Computed values

| formula | space group | functional | remark | result |
|---|---|---|---|---|
| BiLi$_4$Cs$_2$Sb | Pmm2 | PBEsol | - | G$_H$ 9.80 GPa; Hill-averaged Young's modulus 24.42 GPa; isotropic Poisson ratio (VRH) 0.246; longitudinal acoustic velocity (polycrystalline average) 2.670 km/s; v$_t$ (polycrystal) 1.550 km/s |
| ZnTeO4 | P2/c | HISS | - | average volume per atom 11.0 Å^3/atom |
| CuAu$_3$La$_2$ | Pmm2 | optB86b-vdW | - | theoretical band gap 0.00 eV |
| Au$_6$PdCd | I4/mmm | HSE06 | without LO-TO splitting | ω$_{max}$(Γ) 152 1/cm |